rhombohedral CeN2Sr (space group R-3m) was studied in PBEsol, where its heat of formation equals -1.26 eV/atom.
The (10-10) surface of TiMn2O6 (space group P-31m) (12.4 Å film) was studied in r2SCAN+rVV10 (remark: not the ground state), where its total magnetic moment per atom equals 0.67 μB per atom.
cubic CuGaHfPd (space group F-43m) was studied in r2SCAN+SOC, where its N(E) within ~0.4 eV of EF equals 0.351 states/eV per atom.
Cu substituting for Cd (site 3 of 3) in MgCd5S6 (space group R3) (1 in 20) was studied in PBEsol+D3(BJ) (remark: doubtful: it includes the strain energy of another functional's geometry), where its substitution energy equals 1.95 eV.
Br substituting for Se in a sheet of Mo2S2SeTe (1 in 6) was studied in r2SCAN+rVV10 (remark: doubtful), where its ionization energy equals 4.03 eV.
Within HSE06, neutral C_i in rhombohedral C4MoTiZr2 (space group R3m) (32-atom cell) is found to have a N(E) within ~0.4 eV of EF of 0.175 states/eV per atom.
Neutral V_Rh (site 3 of 3) in orthorhombic Ge4Rh5Sr2 (space group Fmmm) (33-atom cell) was studied in r2SCAN+SOC, where its N(E) within ~0.4 eV of EF equals 0.385 states/eV per atom.
Within PBEsol, neutral Nb_W in hexagonal C2N3Nb4W (space group P-6m2) (40-atom cell, from the pure elements) is found to have a defect formation energy of -1.83 eV.
Within PBEsol, orthorhombic TiW(010) (space group Cmme) (4.5 Å film) is found to have a N(E) within ~0.2 eV of EF of 1.972 states/eV per atom.
2H-SiC (space group P63mc) was studied in SG4, where its theoretical largest Eg near the Fermi energy equals 2.020 eV and its theoretical gap between the highest occupied and lowest unoccupied levels equals 2.020 eV. In the lab, it shows a band gap of 3.2 eV (2H).
Ca_Mg (next to 1 Al, 3 Mg and 12 Zn) in rhombohedral AlMg3Zn8 (space group R3m) (16.7% Ca) was studied in AM05, where its N(E) within ~0.4 eV of EF equals 0.326 states/eV per atom.
The (100) surface of CsK2AsO4 (space group I-42m) (15.9 Å film) was studied in HSE03, where its theoretical E_gap equals 4.19 eV.